Computed values

the strontium copper aluminum germanide Sr$_{2}$Cu$_{3}$AlGe$_{4}$ in No. 115 was studied in DFT (r2SCAN), where its phonon energy at 50% accumulation of the 77 K electrical resistivity equals 12 meV.
Within PBEsol + SOC, CaSb2 in P21/m is found to have a phonon energy at 50% accumulation of the 77 K electrical resistivity of 8.4 meV.
Ti$_{2}$ZnC MAX phase was studied in DFT (r2SCAN), where its phonon energy at 50% accumulation of the 77 K electrical resistivity equals 6.8 meV.
intermetallic Zr$_{2}$Ag in No. 139 was studied in DFT (r2SCAN), where its phonon energy at 50% accumulation of the 77 K electrical resistivity equals 9.5 meV.
FeB-type HfSi in Pnma was studied in DFT (r2SCAN), where its phonon energy at 50% accumulation of the 77 K electrical resistivity equals 15 meV.
Within DFT (r2SCAN), Hf in No. 194 is found to have a phonon energy at 50% accumulation of the 77 K electrical resistivity of 11 meV.
Within DFT (r2SCAN), NiAs-type IrSn is found to have a phonon energy at 50% accumulation of the 77 K electrical resistivity of 8.1 meV.
TaNb2Mo3 in P4/mmm was studied in PBEsol + SOC, where its phonon energy at 50% accumulation of the 77 K electrical resistivity equals 21 meV.
Within PBEsol + SOC, Ir2NbAl in P4/mmm is found to have a phonon energy at 50% accumulation of the 77 K electrical resistivity of 14 meV.
B2 ScAl in Pm-3m was studied in DFT (r2SCAN), where its phonon energy at 50% accumulation of the 77 K electrical resistivity equals 16 meV.
ordered Zr$_{0.25}$Ti$_{0.75}$Sb$_{0.5}$P$_{0.5}$ in No. 156 was studied in PBEsol + SOC, where its phonon energy at 50% accumulation of the 77 K electrical resistivity equals 19 meV.
intermetallic YPdGa$_{2}$ in No. 63 was studied in DFT (r2SCAN), where its phonon energy at 50% accumulation of the 77 K electrical resistivity equals 12 meV.
Within PBEsol + SOC, intermetallic Ta$_{2}$Nb$_{3}$Mo$_{2}$ in No. 166 is found to have a phonon energy at 50% accumulation of the 77 K electrical resistivity of 17 meV.
Within PBEsol + SOC, the titanium tantalum carbide TiTaC$_{2}$ in No. 166 is found to have a phonon energy at 50% accumulation of the 77 K electrical resistivity of 18 meV.
L12 TiPt3 in Pm-3m was studied in DFT (r2SCAN), where its phonon energy at 50% accumulation of the 77 K electrical resistivity equals 13 meV.
Within DFT (r2SCAN), intermetallic DyMgIn in No. 189 is found to have a phonon energy at 50% accumulation of the 77 K electrical resistivity of 10 meV.